Calculated properties

Calculations on Ba2O6PuY (I4/m, #87) with r2SCAN+U yield a magnetic moment per atom of 0.00 μB per atom. With r²SCAN, we obtain for AlCa4Sn3 (I4/mcm, #140) a DOS at the Fermi level (SOC included) of 0.12 per eV per atom. With r²SCAN, we obtain for PdPtSr2 (Fm-3m, #225) a DOS at the Fermi level (SOC included) of 0.09 per eV per atom. With r2SCAN+rVV10, we obtain for CeCsS4Ti (P2_1/m, #11) a V/N of 29.1 Å³ per atom. Calculations on CoIrNbZn (F-43m, #216) with r²SCAN yield a shortest Co–Zn bond length of 2.64 Å, a shortest Nb–Co bond length of 2.64 Å and a shortest Nb–Ir bond length of 2.64 Å. With r2SCAN+rVV10, we obtain for BiPSr2Zn (P2_1/m, #11) an n-type DOS effective mass of 1.8 mₑ, an effective density of states at the conduction band edge at room temperature of 6.1e+19 per cm³, an energy separation between the two lowest conduction bands of 0.00 eV, a hole effective mass mh* of 0.15 mₑ, a mh* (DOS) of 0.29 mₑ and an effective density of states in the valence band at room temperature of 4e+18 per cm³. With r2SCAN+rVV10, we obtain for C4H14N2O6S2Zn (C2/c) a band-gap shift per unit pressure of 74.6 meV/GPa, a theoretical derivative of the band gap with respect to ln V of -1.60 eV, a theoretical hydrostatic deformation potential of the lowest direct gap (dE/d ln V) of -1.85 eV and a B of 21.5 GPa. Calculations on NiIr2Se4 (Fd-3m) with r²SCAN yield an imaginary dielectric function ε2 (interband only) at 3 eV of 11 and an imaginary dielectric function ε2 (interband only) at 5 eV of 7.0. With r2SCAN+rVV10 shifted to the HSE06 gap, we obtain for Br2I4K2Th (C2/m, #12) a long-wavelength refractive index of 1.93, a high-frequency dielectric constant of 3.71, a n(589 nm) of 1.99, an optical birefringence (λ → ∞) of 0.061, a birefringence at a wavelength of 589 nm of 0.078 and a Vd of 18. As measured, SiW3 (Pm-3n) has a band gap of 0 eV (A15, a metal, no gap). Calculations on A15 SiW3 (Pm-3n, #223) with r²SCAN yield a theoretical band gap in the presence of spin-orbit coupling of 0.00 eV. Calculations on CuNb4Se8 (C2/m) with r2SCAN+rVV10 yield an electric field gradient (EFG) Vzz at copper nuclei of 0.90 ×10²¹ V/m², a Cu quadrupolar asymmetry parameter ηQ of 0.52, a magnitude of e²qQ/h at the Cu site of 4.77 MHz and a maximum copper nuclear quadrupole resonance (NQR) frequency of 2.49 MHz. Calculations on potassium tetrathiovanadate (K3VS4) (Pnma, #62) with r2SCAN+rVV10 yield a conduction-band effective mass of 3.00 mₑ.